DFT results

Within DFT (r2SCAN), Si on C's site next to a vacancy of C in 4H-SiC in P63mc (on the hexagonal site of C and the quasi-cubic site of C, net spin 0 μB at charge 0 and 1 μB at charge -1) (remark: such values missed their lab check) is found to have a free-to-bound emission linewidth at 0 K (hole capture in charge state -1) of 0.38 eV.